Computed values

Within a fit to the RPA's screening (on r2SCAN's bands), wurtzite zinc monosulfide [P6_3mc, #186] is found to have a range-separation parameter μ of 1.29 Å⁻¹.